Computed values

Calculations on the (100) In2Ga3As2Sb3 surface (Imm2, no. 44) (thickness t = 6.5 Å) with HSE06 (remark: doubtful: it includes the strain energy of another functional's geometry) yield a surface energy σ of 0.54 J m⁻².
With LDA, we obtain for the (010) CaAgGe2 surface (P21/m, no. 11) (thickness t = 8.5 Å) a surface energy σ of 0.94 J m⁻².
With AM05, we obtain for the (100) FePt2Ni surface (I-4m2, no. 119) (thickness t = 9.3 Å) (remark: doubtful: it includes the strain energy of another functional's geometry) a surface energy σ of 2.51 J m⁻².
Calculations on the (100) facet of trititanium aluminide (Ti3Al) (I4/mmm, no. 139) (thickness t = 5.9 Å) with EAM (force field) yield a surface energy σ of 1.30 J m⁻².
With r²SCAN, we obtain for the (100) MnRh5Cu2 surface (I4/mmm, no. 139) (thickness t = 7.5 Å) a surface energy σ of 2.28 J m⁻².
Calculations on the (11-20) CdZn3Se2Te2 surface (P3m1, no. 156) (thickness t = 4.2 Å) with HSE06 yield a surface energy σ of 0.15 J m⁻².
With HSE06, we obtain for the (100) Y5SbBi4 surface (Immm, no. 71) (thickness t = 6.6 Å) (remark: doubtful: it includes the strain energy of another functional's geometry) a surface energy σ of 1.12 J m⁻².
Calculations on the (11-20) CoNiCu6 surface (P3m1, no. 156) (thickness t = 3.7 Å) with HSE06 (remark: doubtful: it includes the strain energy of another functional's geometry) yield a surface energy σ of 1.54 J m⁻².
Calculations on the (10-10) Ti5Si surface (R32, no. 155) (thickness t = 5.7 Å) with PBEsol yield a surface energy σ of 2.24 J m⁻².
With r2SCAN+SOC, we obtain for the (100) Ba5Sr4 surface (I4/mmm, no. 139) (thickness t = 21.5 Å) (remark: doubtful: it includes the strain energy of another functional's geometry) a surface energy σ of 0.35 J m⁻².
Calculations on the (010) AcLaS4 surface (Cm, no. 8) (thickness t = 12.9 Å) with SCAN (remark: doubtful: it includes the strain energy of another functional's geometry) yield a surface energy σ of 0.63 J m⁻².
With PET-OMAD-S (machine-learned potential), we obtain for the (001) Cu8Sn surface (I4/mmm, no. 139) (thickness t = 3.7 Å) a surface energy σ of 1.50 J m⁻².
Calculations on the (11-20) Ti4C3O surface (R-3m, no. 166) (thickness t = 4.6 Å) with r²SCAN yield a surface energy σ of 3.43 J m⁻².
Calculations on the (0001) surface of Ta3Mo4 (R-3m) (19.5 Å film) with PBEsol yield a surface energy σ of 3.76 J m⁻².
With r²SCAN, we obtain for the (110) LaZnAl surface (Pnma, no. 62) (thickness t = 7.9 Å) a surface energy σ of 1.32 J m⁻².
Calculations on the (110) VW3 surface (Fm-3m, no. 225) (thickness t = 4.4 Å) with PBEsol yield a surface energy σ of 3.43 J m⁻².